Simulation summary

[r2SCAN+rVV10] amorphous SiBCN with 8% H (modelled as Si28B24N54C8H10), reaction Si-N + H2O → Si-OH + H-N of one molecule with one Si-N bond, at one 1.74 Å bond picked as typical, with the attacked Si bonded to 4 N, and the leaving N to 1 B and 2 Si at angles of 116° and 121° to the bond, with the molecule beside it, before it reacts (remark: the glass is a bond-switching model; other bonds change too): Bader atomic charge Q of the attacked silicon centre = 3.12 e, net atomic charge of the leaving N from Bader analysis = -2.29 e, Bader charge on the O atom of the molecule = -1.33 e, net Bader charge on the transferring H = 0.62 e
[ωB97M-V//ωB97X-D3(BJ)] reactant complex of the gas-phase insertion WH2Cp2 + SiH2 → WH(SiH3)Cp2, S = 0 (remark: not checked against measurements): 298 K enthalpy referenced to the isolated reactants = -96.5 kJ/mol
[ωB97M-V//ωB97X-D3(BJ)] gas-phase dissociation Ni(EtCp)H⁺ → NiH⁺ + EtCp (remark: not checked against measurements): energy change on dissociation at 0 K = 3.67 eV
[LAK on r2SCAN geometries] amorphous InZnO_x (In/Zn = 1/3), O atom (bonded to 2 In and 2 Zn; 3.37 Å from the defect) at an O vacancy (charge 0; the missing O was bonded to 4 Zn; nearest metals Zn at 1.5 Å, Zn at 1.9 Å, Zn at 2.2 Å, Zn at 2.3 Å and Zn at 3.3 Å) (remark: such values missed their lab check; a learned potential made the glass; includes a lasting rearrangement of the glass): ¹⁷O quadrupole coupling constant (C_Q) = -0.78 MHz
[LAK] W₂NiP₃ (space group C2/m, #12), r2SCAN-relaxed structure, b < c < a: ratio λ/⟨σ⟩ of mean free path to direction-averaged conductivity (constant λ) = 22.4 ×10⁻¹⁶ Ω m²
[ωB97M-V/SMD//B3LYP-D4 with no outer waters] aqueous half-reaction [Ir(OH)5(H2O)]⁻ + H⁺ + e⁻ ⇌ [Ir(OH)4(H2O)2]⁻ (remark: this method missed its lab check; the method's mean absolute error on like measurements is 0.49 V): standard electrode potential vs SHE = 0.42 V
[rev-vdW-DF2] H₂S-covered zinc-blende ZnS(110) (one molecule per topmost Zn, degree of dissociation into SH and H equal to 1/3), band of the Zn-S stretch of SH bonded to Zn (2 modes per cell), lateral cell size 1.2 nm²: ⟨d⟩ of the stretching bonds = 2.300 Å
[scalar-relativistic r2SCAN] an isolated pair of neutral Mn and As atoms, lowest electronic state found, relative to the separate atoms (remark: not checked against measurements): interaction energy ΔE_int at 0.25 Å = 8701.3 eV, interaction energy ΔE_int at 0.3 Å = 5669.7 eV, interaction energy ΔE_int at 0.35 Å = 3909.7 eV, interaction energy ΔE_int at 0.4 Å = 2654.4 eV, interaction energy ΔE_int at 0.45 Å = 1838.3 eV, interaction energy ΔE_int at 0.5 Å = 1312.7 eV
[r2SCAN-D4//ωB97X-D3(BJ)] the gas-phase dissociative electron attachment e⁻ + ScH(vinyl)2 → Sc(vinyl)2 + H⁻ (remark: not checked against measurements): thermochemical onset at 0 K = 2.41 eV
[RPBE//rev-vdW-DF2] the reaction MoH2Cp2* → MoH2(cyclo[CCHCHCHCH])(Cp)* + H* on Mo(321) (remark: this method puts whole depositions too far uphill): reaction energy with each species adsorbed separately = -0.88 eV
[r²SCAN] N occupying the oxygen site in a-Ga₂O₃, defect charge 0, three N–Ga bonds of 1.89, 1.89 and 1.99 Å (remark: a learned potential made the glass): Bader charge of that N = -1.16 e
[r2SCAN + a Boltzmann size-effect model] L12 TaIr₃ (space group Pm3̄m, #221), single-crystalline, (001) top surface, I ∥ [100], specularity parameter p = 0 at all surfaces (remark: not checked against measurements; its bulk resistivity comes from a calculation that missed its lab check): square-wire resistivity at 295 K and 5 nm linewidth = 33.8 μΩ·cm, square-wire resistivity at 295 K and 10 nm linewidth = 21.3 μΩ·cm, square-wire resistivity at 295 K and 20 nm linewidth = 14.6 μΩ·cm
[r²SCAN] CuAu-I ordered In₀.₅Ga₀.₅As (space group P4̄m2, #115), As(Ga), ordered model with indium and gallium on alternate (001) planes (actual alloy mostly disordered), defect charge +2 (remark: such values missed their lab check; one k-point can split like atoms by about 0.3 eV): initial-state As 3d BE shift vs. pristine bulk (one atom, 0.0 Å from defect center) = 2.74 eV, As 3d core-electron binding energy shift ΔCEBE referenced to defect-free bulk (initial-state model, mean of 4 atoms at a distance of 2.5 Å from the defect centre) = 1.12 eV
[HSE06-D3(BJ)//r2SCAN+rVV10] amorphous Si3N4 with 4.3 NH2 and 4.3 NH per nm², reaction N-H* + Hf(NMe2)4 → N-Hf(NMe2)3* + HNMe2 (Hf(NMe2)4 = tetrakis(dimethylamido)hafnium) at a full inhibitor layer of HCOOH (bound by HCOOH + NH2* → CHO2* + NH3; 4.3 per nm²), 1.16 nm² cell (remark: not checked against measurements; its edge-sharing tetrahedra may be unusually reactive; one patch of a glass that a learned potential made; the separated products may be too high; the slab has a lower form): E(separated products) − E(separated reactants) = -1.06 eV
[r²SCAN] polar orthorhombic (Pca21) ZrO₂ with Nd on 6.25% of the cation sites and compensating vacancies on 1.56% of the O sites, (001)-oriented film, ε = +2% (biaxial), one Zr₃₀Nd₂O₆₃ special quasirandom structure, monodomain, x1 along the long cell axis, x3 along P referenced to fluorite (remark: not checked against measurements): effective piezoelectric coefficient d33,f of a clamped film along the film normal = -6.74 pm/V
[r2SCAN+rVV10] bare TiN(100), reaction MoO2Br2 → MoO2Br* + Br* at a full inhibitor layer of acetylacetone (enol) (bound by Hacac → C5H7O2* + ½ H2; 3.4 per nm²), less one molecule per cell,, 1.78 nm² cell (remark: not checked against measurements; from a constrained structure, not a true saddle; the top may be a constrained point on the way into the layer): transition-state energy relative to the separated reactants = -1.19 eV, E_TS(inhibited) − E_TS(uninhibited), each at its best site = 3.00 eV